formula & system & method & remark & C_Q(¹⁷O) [MHz] \\
\hline
reduced-density amorphous InGaZnO$_4$ (ρ = 5.53 g cm⁻³) & O atom (bonded to 2 Ga and 1 Zn at 1.82 to 2.03 Å) (the lower in coupling of 2 such), quenched, defect-free, sample ID 8 & LAK on r2SCAN geometries & such values missed their lab check; a learned potential made the glass & 4.72 \\